crystal	case	functional	remark	segregation energy from a substitutional site in bulk Mo (negative if bound) [eV]
Si at the bcc Mo Σ3(110) twist grain boundary	most compressed Mo substitutional site, solute coverage 1/0.84 nm⁻²	DFT-r2SCAN	this method missed its lab check	0.07